Calculated properties

monolayer SnO on PtTe / r²SCAN+rVV10 with HSE06 band edges (remark: this method failed a lab check: a barrier's change between two contacts, against spectra) / n-SBH 2.362 eV / p-SBH 1.626 eV
Sc3Si5 on Si(001), with segregated Sb / r²SCAN with HSE06 band edges (remark: this method failed its lab check) / n-SBH 0.06 eV / p-SBH 1.06 eV